Simulation summary

MgAl2O4 spinel in Fd-3m, Zr on Al's site | r2SCAN with HSE06 band edges (remark: this method missed its lab check on levels) | zero phonon line (hole capture at charge 0) 5.80 eV | relaxation energy (hole capture at charge 0) 1.35 eV | mean phonon energy (hole capture at charge 0) 79 meV | lower bound on the Huang Rhys factor (hole capture at charge 0) 17.1 | classical barrier to nonradiative capture (hole capture at charge 0) 3.67 eV | emission width at 300 K (hole capture at charge 0) 0.81 eV